Calculated properties

The (100) surface of K3AuO in Pm-3m, no. 221 (K2O termination above KAu, from the bulk band edges) was studied in DFT-HSE06, where its ionization potential (IP) equals 3.22 eV.

The (100) surface of CoGeS in P21/c, no. 14 (Ge termination above Co, from the bulk band edges) was studied in DFT-HSE06, where its ionization potential (IP) equals 4.17 eV.

The (11-20) surface of ordered Mg0.2Zn0.8Se in P3m1, no. 156 (MgZn4Se5 termination above MgZn4Se5, from the bulk band edges) was studied in DFT-r2SCAN, where its ionization potential (IP) equals 5.92 eV.

Within DFT-r2SCAN, the (20-1) surface of CoCr2Se4 in C2/m, no. 12 (Se termination above Cr, from the bulk band edges) is found to have an ionization potential (IP) of 5.42 eV.